gaseous Sn(dmae)2 (name: bis(2-dimethylaminoethoxo)tin) was studied in ωB97X-D3(BJ), where its Sn-O distance (center to ligand) equals 2.053 Å, its Sn-N distance (center to ligand) equals 2.461 Å, its N-Sn-N angle equals 143 degrees, its smallest N-Sn-O angle equals 76 degrees, its largest N-Sn-O angle equals 80 degrees and its O-Sn-O angle equals 97 degrees.

the second transition state in the aqueous cleavage of the Sn-O bond of Sn(OH)3-OGa(OH)2(H2O) (a cluster model of an oxide of In, Ga, Zn or Sn, such as IGZO or ITO) by HCl (3 further explicit waters, etchant at 1 mol/L, its parts already together, a path on which the metal first binds the new group; at this point: Sn-O breaks) was studied in B3LYP-D4/C-PCM, where its Sn-O distance (bond to the leaving group) equals 3.035 Å and its magnitude of the imaginary frequency equals 100 cm-1.